r2SCAN+rVV10 predicts that the etch step (*Ge)2GeF2 + HF(g) + HF(g) → (*Ge)GeF3 + *GeH + HF(g) (HF breaking the Ge-Ge back bond, with a second HF as the proton's relay; once the site has reacted with 1 HF) on H/Ge(100)-(2×1) with H-Ge-Ge-H dimers (lateral cell size: 1.28 nm²) has a bond length d_Ge–F in the product for the bond formed in the reaction of 1.75 Å and a bond length d_Ge–H in the product for the bond formed in the reaction of 1.55 Å.